Calculated properties

Crystal  Space group  Functional  Result
La6Si2BiTe3  C2/m  r2SCAN+rVV10  average Bader volume of La 24.5 Å³; average Bader volume of Si 38.4 Å³; average Bader volume of Bi 44.2 Å³; average Bader volume of Te 44.0 Å³
orthorhombic Ga2La3Sc  Ibam  r²SCAN  density of electronic states at εF 0.64 per eV per atom
tetragonal Cu4NiZn4  I4/mmm  r²SCAN  small-sphere absorption in water over the 400–700 nm range 19 μm²/μm³; small-sphere absorption in water over the 700–1350 nm range 3.1 μm²/μm³
trigonal Br6Cs2IrLi  P-3m1  r2SCAN+rVV10  convex hull distance ΔE_hull 0.0 meV/atom; cohesion energy 3.34 eV atom⁻¹; density ρ 5.18 g/cm^3; formation enthalpy with spin-orbit coupling -1.374 eV atom⁻¹
GdCu2O4  C2/c  HSE06  calculated energy band gap 1.83 eV
hexagonal La3Pd2RhSn3  P-62m  r²SCAN  Rh–Sn nearest-neighbor distance 2.81 angstrom; Pd–Sn nearest-neighbor distance 2.96 angstrom; La–Pd nearest-neighbor distance 3.12 angstrom
cubic AsBr6KRb2  Fm-3m  r2SCAN+rVV10  As 4p orbital occupancy per atom 2.4; Br 4p orbital occupancy per atom 5.5; band center ε_4p − E_VBM of occupied Br states -1.45 eV
orthorhombic Al3Nb12Pd  Pmmm  r²SCAN  small-sphere absorption in water over the 400–700 nm range 12 μm²/μm³; small-sphere absorption in water over the 700–1350 nm range 3.6 μm²/μm³
YSc2Se4  Cmcm  r²SCAN  average volume per atom 23.3 Å3/atom
orthorhombic Ge3Ru3Sc2Zr  Amm2  r²SCAN  Sc 3d orbital occupancy per atom 1.9; normalized first moment of the occupied Sc 3d projected density of states about EF -2.25 eV; Zr 4d orbital occupancy per atom 3.0; normalized first moment of the occupied Zr 4d projected density of states about EF -2.63 eV; Ru 4d orbital occupancy per atom 7.4; normalized first moment of the occupied Ru 4d projected density of states about EF -2.46 eV
tetragonal ordered Ba0.8Sr0.2O  I4/m  r2SCAN shifted to the HSE06 gap  refractive index n (λ → ∞) 1.91; optical dielectric constant 3.64; real refractive index (589 nm) 1.95; double refraction at long wavelengths 0.003; birefringence at 589 nm 0.003; reciprocal dispersive power 28
tetragonal Ga4La2MgPd3  P-4m2  r²SCAN  small-sphere absorption in water over the 400–700 nm range 26 μm²/μm³; small-sphere absorption in water over the 700–1350 nm range 5.2 μm²/μm³
monoclinic FLaO3Se  P2_1/m  HSE06  calculated minimum direct band gap 5.81 eV; calculated band gap in the presence of spin-orbit coupling 5.68 eV
orthorhombic Fe5Ga3Ge2  Cmcm  r²SCAN  bare plasma frequency ωpl 3.04 eV; square root of the mean-square Fermi velocity 3.70 ×10⁵ m/s; product of electrical resistivity ρ and carrier mean free path λ 21.3 ×10⁻¹⁶ Ω m²; ħω_p,min 1.91 eV; largest principal plasma frequency 4.18 eV; ρ × λ (best axis) 12.2 ×10⁻¹⁶ Ω m²
orthorhombic AtO2PbSb  Cmcm  r2SCAN shifted to the HSE06 gap+SOC  calculated optical absorption onset relative to Eg 0.25 eV; optical absorption edge at 10 μm⁻¹ (direct transitions only) 2.62 eV; optical absorption coefficient for vertical transitions at a wavelength of 589 nm 4.6 per μm; ideal solar cell efficiency for a 0.5 μm thick absorber with direct absorption only 20.8 %
hexagonal BiK2Rb  P-6m2  r2SCAN+rVV10 shifted to the HSE06 gap  refractive index at 589 nm (E ⊥ c) 2.75; refractive index nc at 589 nm 2.23